Formula  Symmetry  Functional  Ni–neighbour distance averaged over the 7 closest atoms [Å]
FeNiB2  Pmc21  PBEsol  2.112